First-principles data

rhombohedral Hf3S5Te (R3, #146) was studied in PET-OMat-S+D3(BJ) (machine-learned potential), where its second-order elastic constant C44 equals 12.38 GPa and its Voigt-Reuss-Hill Poisson ratio ν_VRH equals 0.199.
Within optB88-vdW, cubic NbMo (Fd-3m, #227) is found to have an electronic density of states near the Fermi level (within about 0.2 eV) of 0.645 states/eV per atom and an average band velocity magnitude at E_F of 7.935 10⁵ m/s.
Within r2SCAN, Mo2Co3Rh3 (Pm) is found to have a net magnetization of 0.4 μB/atom.
Vanadium on the W site in trigonal WMoSe2Te2 (P-3m1, #164) (1 in 6) was studied in LDA (remark: doubtful: it includes the strain energy of another functional's geometry), where its substitutional energy equals -0.6 eV.
A neutral Fe vacancy (V_Fe) in rhombohedral FeCo4Ga3 (R-3m, #166) (32-atom cell) was studied in PBEsol, where its mean radial displacement of the defect's first coordination shell (positive outward) equals 0.018 Å and its largest displacement of a host atom equals 0.045 Å.
La on the Sc site (La_Sc) in tetragonal Mg2ScZn (I4/mmm, #139) (1 in 10) was studied in HSE06, where its substitutional energy equals 0.0 eV.
Within HSEsol, a neutral Sb vacancy (V_Sb) (next to 2 B) in monoclinic InB4Sb5 (Cm, #8) (30-atom cell) is found to have an electronic density of states near the Fermi level (within about 0.4 eV) of 0.120 states/eV per atom.
Within r²SCAN-L, tetragonal WRhPtNi (I-4m2, #119) is found to have an electronic density of states near the Fermi level (within about 0.2 eV) of 0.632 states/eV per atom and an average band velocity magnitude at E_F of 4.052 10⁵ m/s.
Zr on the Hf site (Zr_Hf) in monoclinic Hf2Ni3Cu4 (C2/m, #12) (1 in 8) was studied in EV93, where its electronic density of states near the Fermi level (within about 0.4 eV) equals 0.545 states/eV per atom.
Within PBEsol, orthorhombic Hf3Mo2Pd (010) (Cmmm, #65) (20.6 Å film) is found to have a surface energy γ of 2.7 J m⁻².
trigonal Cu2Al3 (P-3m1, #164) was studied in v2-sregTM, where its electronic density of states near the Fermi level (within about 0.4 eV) equals 0.259 states/eV per atom.
B20 PtAl (P213) was studied in AM05, where its electronic density of states near the Fermi level (within about 0.4 eV) equals 0.234 states/eV per atom.
Within AM05, zinc-blende MnN (F-43m) (remark: doubtful: the average over energy may be far from the value at the Fermi level itself, and can even change the other way) is found to have an electronic density of states near the Fermi level (within about 0.4 eV) of 0.928 states/eV per atom.
Within PET-OMat-S+D3(BJ) (machine-learned potential), monoclinic Mg2WTeO8 (P2, #3) is found to have an alloy formation enthalpy from the P2/c parent compounds MgWO4 and MgTeO4 of 0.074 meV per atom.
Within vdW-DF2, a neutral In vacancy (V_In) (site 2 of 2) in monoclinic Sc3In2Al3N8 (P2/m, #10) (32-atom cell) is found to have a calculated maximum gap around the Fermi energy of 1.691 eV and a calculated E_gap (HOMO-LUMO) of 0.000 eV.
Within r2SCAN, a neutral C vacancy (V_C) (site 2 of 3) in monoclinic Sn2Si4C5Ge (P2, #3) (48-atom cell) is found to have a mean radial displacement of the defect's first coordination shell (positive outward) of -0.009 Å and a largest displacement of a host atom of 0.399 Å.